First-principles data

| Compound | Symmetry | System | Method | Remark | Direction-averaged hole mass from G0W0 [m₀] |
|---|---|---|---|---|---|
| TmAgSe2 | Pnma | start: r²SCAN, carriers: holes | G0W0@r2SCAN, with spin-orbit coupling where it matters, averaged at 300 K, over all directions | without spin-orbit coupling | 0.72 |
| AlBeAgTe3 | Cc | start: r²SCAN, carriers: holes | G0W0@r2SCAN, with spin-orbit coupling where it matters, averaged at 300 K, over all directions | - | 0.66 |